Simulation summary

r2SCAN+rVV10 predicts that ordered ZnTe0.8S0.2 (Imm2) has a per cent change in a-axis length for a unit-cell volume change of 1 per cent of 0.34, an axial strain εb (%) at a volume strain of 1% of 0.32 and a percentage change in lattice constant c for a volume change of 1% of 0.35.

r2SCAN predicts that CsSb2F7 (C2/c) has a per cent change in a-axis length for a unit-cell volume change of 1 per cent of 0.04, an axial strain εb (%) at a volume strain of 1% of 0.95 and a percentage change in lattice constant c for a volume change of 1% of 0.02.

r2SCAN gives CaAs2O6 (P-31m) a per cent change in a-axis length for a unit-cell volume change of 1 per cent of 0.19 and a percentage change in lattice constant c for a volume change of 1% of 0.62.

r2SCAN gives CaNiSi2 (Cmcm) a per cent change in a-axis length for a unit-cell volume change of 1 per cent of 0.47, an axial strain εb (%) at a volume strain of 1% of 0.23 and a percentage change in lattice constant c for a volume change of 1% of 0.30.

r2SCAN gives hexagonal tantalum disilicide a per cent change in a-axis length for a unit-cell volume change of 1 per cent of 0.37 and a percentage change in lattice constant c for a volume change of 1% of 0.26.

r2SCAN+rVV10 gives ordered Bi2Te1.5Se1.5 (R3m) a per cent change in a-axis length for a unit-cell volume change of 1 per cent of 0.16 and a percentage change in lattice constant c for a volume change of 1% of 0.68.

r2SCAN gives Ba3Ca2Si2N6 (C2/c) a per cent change in a-axis length for a unit-cell volume change of 1 per cent of 0.22, an axial strain εb (%) at a volume strain of 1% of 0.43 and a percentage change in lattice constant c for a volume change of 1% of 0.33.

r2SCAN predicts that bismuth scandium oxide (BiScO3) (C2/c) has a per cent change in a-axis length for a unit-cell volume change of 1 per cent of 0.31, an axial strain εb (%) at a volume strain of 1% of 0.50 and a percentage change in lattice constant c for a volume change of 1% of 0.22.

r2SCAN gives zircon (ZrSiO4) a per cent change in a-axis length for a unit-cell volume change of 1 per cent of 0.40 and a percentage change in lattice constant c for a volume change of 1% of 0.21.

r2SCAN+rVV10 predicts that Zn(dca)2 (ZnC4N6) (Pnma) has a per cent change in a-axis length for a unit-cell volume change of 1 per cent of 0.09, an axial strain εb (%) at a volume strain of 1% of 0.19 and a percentage change in lattice constant c for a volume change of 1% of 0.72.

r2SCAN+U gives alpha-bismuth iron oxide a per cent change in a-axis length for a unit-cell volume change of 1 per cent of 0.23 and a percentage change in lattice constant c for a volume change of 1% of 0.53.

r2SCAN+rVV10 gives BaPd2Sb2 (I4/mmm) a per cent change in a-axis length for a unit-cell volume change of 1 per cent of 0.31 and a percentage change in lattice constant c for a volume change of 1% of 0.37.